First-principles data

Rb2TeBr4 (I4/mmm), on the lattice of Rb2SeBr4 | PET-OMat-S (machine-learned potential) | wavenumber of the lowest-lying optical phonon at the Brillouin zone centre (negative if imaginary) 23.41 cm-1
LuAsO4 (P2/c), on the lattice of LuVO4 | PBEsol | wavenumber of the lowest-lying optical phonon at the Brillouin zone centre (negative if imaginary) 95.14 cm-1 | relative permittivity ε_r (electronic contribution, averaged over directions) 4.503 | isotropically averaged refractive index n(λ → ∞) 2.122
rhombohedral Ce6IrO12 (R-3, no. 148) | SevenNet-0 (machine-learned potential) | wavenumber of the lowest-lying optical phonon at the Brillouin zone centre (negative if imaginary) 88.45 cm-1
triclinic ordered Sn0.25Ge0.75O (P1, no. 1), (001)-plane biaxial strain: +2.25% | rVV10 | wavenumber of the lowest-lying optical phonon at the Brillouin zone centre (negative if imaginary) 82.65 cm-1
trigonal ordered Sn0.0625Ge0.75Si0.1875 (P3m1, no. 156), biaxially strained by +3% in the (0001) plane, cell otherwise fixed | r2SCAN | wavenumber of the lowest-lying optical phonon at the Brillouin zone centre (negative if imaginary) 33.91 cm-1
rhombohedral WAg5 (R32, no. 155) | HISS | wavenumber of the lowest-lying optical phonon at the Brillouin zone centre (negative if imaginary) 47.14 cm-1
monoclinic MnRuP4 (P2/m, no. 10) | SevenNet-l3i5 (machine-learned potential) | wavenumber of the lowest-lying optical phonon at the Brillouin zone centre (negative if imaginary) 90.15 cm-1
tetragonal MgLu2SiO6 (I4/m, no. 87) | SevenNet-0 (machine-learned potential) | wavenumber of the lowest-lying optical phonon at the Brillouin zone centre (negative if imaginary) -202.0 cm-1
tetragonal ZrAg5Ga (P4/mmm, no. 123) | SevenNet-0 (machine-learned potential) | wavenumber of the lowest-lying optical phonon at the Brillouin zone centre (negative if imaginary) 67.18 cm-1
tetragonal NbRh (P4/mmm, no. 123), (100)-plane biaxial strain: -0.8% | SevenNet-l3i5 (machine-learned potential) | wavenumber of the lowest-lying optical phonon at the Brillouin zone centre (negative if imaginary) 84.23 cm-1
Sc2HfN3 (P-3m1) | PBEsol | wavenumber of the lowest-lying optical phonon at the Brillouin zone centre (negative if imaginary) 142.1 cm-1 | phonon contribution to the basal-plane electrical resistivity at 300 K 11.24 uOhm cm | phonon resistivity ρ_ph parallel to c at T = 300 K 15.22 uOhm cm | EPC constant λ 0.341 | average distance an electron travels between collisions at 300 K 12.40 nm
rhombohedral ordered Sn0.5Ge2.5Pb (R3m, no. 160) | PBEsol | wavenumber of the lowest-lying optical phonon at the Brillouin zone centre (negative if imaginary) 15.25 cm-1
monoclinic CaTl2I4 (C2/m, no. 12), pressurized to 2 GPa | PBEsol | wavenumber of the lowest-lying optical phonon at the Brillouin zone centre (negative if imaginary) 21.24 cm-1 | relative permittivity ε_r (electronic contribution, averaged over directions) 6.120 | isotropically averaged refractive index n(λ → ∞) 2.474
rhombohedral Cs3K2AuSb2 (R-3m, no. 166), biaxially strained by +2.4% in the (0001) plane, cell otherwise fixed | r2SCAN | wavenumber of the lowest-lying optical phonon at the Brillouin zone centre (negative if imaginary) 30.70 cm-1 | relative permittivity ε_r (electronic contribution, averaged over directions) 6.233 | isotropically averaged refractive index n(λ → ∞) 2.497
tetragonal SrRh2B2N (I4/mmm, no. 139), pressurized to 10 GPa | SevenNet-l3i5 (machine-learned potential) | wavenumber of the lowest-lying optical phonon at the Brillouin zone centre (negative if imaginary) 116.2 cm-1
tetragonal CdSiP2 (I-42d, no. 122), under uniaxial strain of +1.5% in the [100] direction | N12 | wavenumber of the lowest-lying optical phonon at the Brillouin zone centre (negative if imaginary) 70.95 cm-1
hexagonal Cu3In2Ge (P6/mmm, no. 191) | r2SCAN | wavenumber of the lowest-lying optical phonon at the Brillouin zone centre (negative if imaginary) 74.46 cm-1
monoclinic Nb6Cr (C2/m, no. 12), under uniaxial strain of -0.5% in the [100] direction | r2SCAN | wavenumber of the lowest-lying optical phonon at the Brillouin zone centre (negative if imaginary) 93.59 cm-1
tetragonal Mn2PtGe (P4/mmm, no. 123) | r2SCAN | wavenumber of the lowest-lying optical phonon at the Brillouin zone centre (negative if imaginary) 100.2 cm-1
rhombohedral InAl3P2Sb2 (R3m, no. 160) | r2SCAN | wavenumber of the lowest-lying optical phonon at the Brillouin zone centre (negative if imaginary) 44.92 cm-1
monoclinic In2Se (C2/m, no. 12), lattice parameters set to In2Te values | PBEsol | wavenumber of the lowest-lying optical phonon at the Brillouin zone centre (negative if imaginary) 27.41 cm-1
tetragonal LaAu2ZnGe (I-4m2, no. 119) | PET-OMat-S (machine-learned potential) | wavenumber of the lowest-lying optical phonon at the Brillouin zone centre (negative if imaginary) 31.47 cm-1
WCu2Ni (P4/mmm), on the lattice of WRu2Ni | PET-OMat-S (machine-learned potential) | wavenumber of the lowest-lying optical phonon at the Brillouin zone centre (negative if imaginary) -68.16 cm-1
orthorhombic CaMgSeS (Amm2, no. 38), under uniaxial strain of -3.6% in the [010] direction | r2SCAN | wavenumber of the lowest-lying optical phonon at the Brillouin zone centre (negative if imaginary) -121.2 cm-1